AlCuS2 (space group Pna21, orthorhombic) by r2SCAN meta-GGA → theoretical band gap 2.4 eV; vs expt.: AlCuS2 (chalcopyrite, I-42d): band gap = 3.5 eV
ZnLi4P2 (space group R3m, rhombohedral) by DD-RSH-CAM with spin-orbit coupling → theoretical band gap 2.1 eV